DFT results

crystal, case, theory, remark, Hf 4f7/2 CLS relative to Hf coordinated to 4 Cl in an isolated HfCl4 molecule [eV]
"fluorinated monoclinic HfO2(-111), with 18.3 F per nm²", "Hf atom (bonded to 4 Cl, and to 2 F of the surface) of intact adsorbed HfCl4, coverage 0.76 per nm²", HSE06 ΔSCF on r2SCAN+rVV10 geometries, "not checked against measurements; the surface is metastable, as it has a lower form; partly dissociated, with a bond stretched by over 18%; a bond of the surface opens; less sure for a transition metal in a compound", -0.55